Computed values

Zn7S5Se2 (Imm2, #44) by SCAN+rVV10 -> calculated largest gap near E_F 2.155 eV, calculated gap between the highest occupied and lowest unoccupied levels 2.155 eV
vysotskite (PdS), zinc atom occupying a palladium lattice site (site 3 of 3), site fraction 1/16 by HSE06 -> calculated largest gap near E_F 0.987 eV, calculated gap between the highest occupied and lowest unoccupied levels 0.987 eV; vs lab value: undoped PdS (P42/m): band gap = 1.6 eV
RaHN (I4mm, #107), oxygen atom occupying a nitrogen lattice site, site fraction 1/8 by PBEsol -> calculated largest gap near E_F 0.378 eV, calculated gap between the highest occupied and lowest unoccupied levels 0.000 eV
In2Al5P4As3 (R3m, #160) by GW (G0W0 from r²SCAN) -> calculated largest gap near E_F 1.347 eV, calculated gap between the highest occupied and lowest unoccupied levels 1.347 eV